{"formula": "(01-11)-oriented Al2O3 surface", "sg": "R-3c", "case": "corundum-type structure, 11.8 Å slab, relaxed in the 1×1 cell, a corrugated cut whose sides interlock by 0.44 Å, with O outermost on both sides, for the O atom 0.68 Å below the outermost atom", "xc": "DFT (r2SCAN)", "remark": "may depend on the slab's thickness", "outward displacement from the ideal bulk position [Å]": -0.06, "in-plane shift Δr∥ from the bulk lattice site [Å]": 0.09, "partial charge from Bader analysis [e]": -1.65, "shortest oxygen-aluminum distance [Å]": 1.765}
{"formula": "single Au adatom at a close-packed step on Au(100)", "xc": "transition-state theory on r2SCAN+rVV10", "remark": "this method missed its lab check on barriers; the prefactor is assumed, and may be tenfold off", "push-out rate per path for descending the step at 25 °C [s⁻¹]": 2000, "push-out rate per path for descending the step at 100 °C [s⁻¹]": 130000, "push-out rate per path for descending the step at 250 °C [s⁻¹]": 1.5e+07, "push-out rate per path for descending the step at 400 °C [s⁻¹]": 2.2e+08}
{"formula": "ZnSe", "sg": "F-43m", "case": "(111)[1-10] shear loading, all other σij = 0", "xc": "DFT (r2SCAN)", "normal strain εn across the shear plane at γ = 21% [%]": -0.2, "normal strain εn across the shear plane at γ = 24.5% [%]": -0.4, "normal strain εn across the shear plane at γ = 28% [%]": -0.7, "normal strain εn across the shear plane at γ = 31.5% [%]": -1.0, "normal strain εn across the shear plane at γ = 35% [%]": -1.3, "normal strain εn across the shear plane at γ = 38.5% [%]": -1.6}
{"formula": "Si-N scission by HO2⁻(aq) (no O-O scission in the anion, SiCN modeled as the cluster Si(CH3)3-NHSiH3)", "case": "3 more waters included explicitly, 1 mol dm⁻³ etchant, proceeds directly with no adduct", "xc": "ωB97M-V/SMD//B3LYP-D4", "remark": "this method missed its lab check; ωB97M-V's Si-N barriers are far below those from measured etch rates", "largest free energy barrier at 25 °C measured from the reactants or any preceding minimum [kJ/mol]": 81.7, "base-10 logarithm of the per-bond Eyring rate in s⁻¹ at 25 °C and an etchant concentration of 1 mol L⁻¹": -1.5, "log_10 of the per-bond second-order Eyring rate constant (M⁻¹ s⁻¹) at 25 °C in the dilute limit": -1.5}
{"formula": "interstitial Li in amorphous Mo2C", "case": "relaxation started from the biggest holes in the network, averaged over sites", "xc": "DFT (r2SCAN)", "remark": "not checked against measurements; a learned potential made the glass", "E_sol (ref. bulk Li) [eV]": 0.53}
{"formula": "the aqueous conversion of [Cu(C10H13N2O8)(H2O)]²⁻ (tetrahedral, singlet, ligand bound by 1 amine N and 2 carboxyl O, protonated at amine N) to [Cu(C10H13N2O8)]²⁻ (seesaw, singlet, ligand bound by 1 amine N and 3 carboxyl O, protonated at amine N)", "case": "balanced by liquid water; ligand, in any protonation state: ethylenediaminetetraacetate", "xc": "ωB97M-V/SMD//B3LYP-D4 with 12 explicit outer waters and a learned potential's vibrations", "remark": "not checked against measurements; unsure by about 10 kJ/mol", "ΔG° at 25 °C [kJ/mol]": 15.0}
{"formula": "substrate-free ZrO2 film with a thickness of 6 cation layers, cut parallel to the (100) plane of the polar Pca21 crystal", "case": "polar axis c, 1×2 cell, bare, doped with 1 N for O and 1 F for O per 51 Å² cell, dopants in the middle layers", "xc": "r2SCAN+rVV10", "remark": "not checked against measurements; the doped film is only metastable", "mean change on doping in the bond vectors of cation layer 1, counted from the surface, mean of both faces [Å]": 0.01, "mean change on doping in the bond vectors of cation layer 2, counted from the surface, mean of both faces [Å]": 0.04, "mean change on doping in the bond vectors of cation layer 3, counted from the surface, mean of both faces [Å]": 0.09}
{"formula": "HfZrO4", "sg": "Pc", "case": "S on O's site, on the O site with 2 Hf + 1 Zr neighbours at a mean 2.11 Å, net spin 0 μB at charge +4 and 1 μB at charge +3, in a metastable form at charge +4", "xc": "DFT (r2SCAN)", "remark": "it has rearranged away from the named sites; one charge is never the lowest (negative U); from an extrapolated curve; such values missed their lab check", "E_rel (q = +4, from the q = +3 geometry) [eV]": 1.92, "electron–phonon coupling strength (Huang–Rhys factor) in charge state +4, from the geometry of charge state +3": 39}
{"formula": "wurtzite GaN", "sg": "P63mc", "case": "B on Ga's site next to Be on Ga's site, net spin 1 μB at charge 0 and 0 μB at charge -1", "xc": "DFT (r2SCAN)", "remark": "the pair isn't bound at some charges; such barriers missed their lab check, and real ones can be far lower", "classical barrier to electron trapping by the defect in charge state 0, from configuration-coordinate curves [eV]": 0.51}
{"formula": "bare alpha-quartz SiO2(0001) capped by Si–O–Si bridges", "case": "one impact of a neutral 50 eV Ar atom, incident along the normal, aimed at a point 0.1 Å from the highest Si atom, on a line that passes 1.57 Å from O at the top and 1.51 Å from O 0.1 Å below the top, slab at 0 K, depths below the host's highest atom, negative above it", "xc": "r2SCAN molecular dynamics", "remark": "one trajectory, not a mean", "projectile kinetic energy at 44.2 fs [eV]": 2.46, "projectile kinetic energy at 63.8 fs [eV]": 2.62, "projectile kinetic energy at 81.6 fs [eV]": 2.61}
{"formula": "F-terminated Si(100)-(2×1) (one F per dimer atom)", "case": "etch step (*Si)2(*SiF)SiF + CF3(g) → (*Si)(*SiF)SiF(CF3) + *Si• (CF3• breaking the Si-Si back bond), simulation cell of 1.18 nm²", "xc": "r2SCAN+rVV10", "remark": "so low a frequency is only rough", "TS imag. freq. (lower limit) [cm-1]": 162}
{"formula": "2×2-reconstructed AlN(0001) surface with N adatoms and H coverage", "case": "reaction GeH4(g) + H* → GeH3* + H2(g) (exchange with a surface group; the molecule's H atom bonds to the surface group's H atom, and the rest of the molecule stays on the surface) at a surface N adatom, A = 1.00 nm² per surface cell", "xc": "r2SCAN+rVV10", "remark": "not checked against measurements; the product isn't quite the equation's", "E(adsorbed products) − E(separated reactants), before desorption [eV]": 2.26}